Computed values

| Crystal | Case | Method | Remark | ¹⁷O C_Q [MHz] | Quadrupolar asymmetry |
|---|---|---|---|---|---|
| InGaZnO4 in a low-density amorphous state at 5.53 g/cm³ | O atom (bonded to 2 In and 2 Zn; 3.06 Å from the defect) at interstitial H (charge -1; as a hydroxyl; nearest metals In at 2.5 Å, In at 2.7 Å, Zn at 2.7 Å, In at 2.7 Å and In at 2.9 Å) | DFT-r2SCAN | such values missed their lab check; a learned potential made the glass; metals trap two of the electrons, and in HSE06 such forms are almost never as stable as charge +1; includes a lasting rearrangement of the glass | -2.30 | 0.84 |